DFT results

Task: estimate the r²SCAN result for hexagonal Hf$_{2}$CP in P6$_{3}$/mmc, no. 194.
Answer: net magnetic moment 0.00 μB per atom

Q: What does r²SCAN give for rhombohedral Ag$_{4}$CrSn$_{3}$Te$_{8}$ in R$\bar{3}$m, no. 166?
A: The net magnetic moment is 0.20 μB per atom.

Task: estimate the r²SCAN result for monoclinic ordered Ba$_{0.5}$Sr$_{0.5}$PtO$_{3}$ in P2$_{1}$/c, no. 14.
Answer: net magnetic moment 0.00 μB per atom

Task: estimate the r²SCAN result for tetragonal Pt$_{5}$Si$_{4}$ in I4/m, no. 87.
Answer: net magnetic moment 0.00 μB per atom

Q: What does r2SCAN+rVV10 give for tetragonal ordered Hg$_{0.25}$Zn$_{3.75}$Ga$_{0.5}$Al$_{0.5}$S$_{4}$Cl$_{3}$ in P$\bar{4}$, no. 81?
A: The net magnetic moment is 0.00 μB per atom.

Q: What does r²SCAN give for VFeBi in F-43m?
A: The net magnetic moment is 0.02 μB per atom.

Q: What does r²SCAN give for monoclinic Co$_{3}$Cu$_{2}$Si in P2$_{1}$/m, no. 11 (remark: the magnetic order is undecided)?
A: The net magnetic moment is 0.76 μB per atom.

Q: What does r²SCAN give for Rh5AgSn2 in C2/m?
A: The net magnetic moment is 0.00 μB per atom.

Q: What does r²SCAN give for tetragonal Zn$_{2}$Mn$_{2}$GaRhO$_{8}$ in P4$_{3}$2$_{1}$2, no. 96?
A: The net magnetic moment is 0.00 μB per atom.

Q: What does r²SCAN give for rhombohedral LiTiB$_{3}$ in R$\bar{3}$m, no. 166?
A: The net magnetic moment is 0.00 μB per atom.

Q: What does r2SCAN+U give for SrY2Co2Si3O12 in I41/acd (remark: the magnetic order is undecided)?
A: The net magnetic moment is 0.00 μB per atom.

Task: estimate the r²SCAN result for CuZn2GaTe4 in I-4.
Answer: net magnetic moment 0.00 μB per atom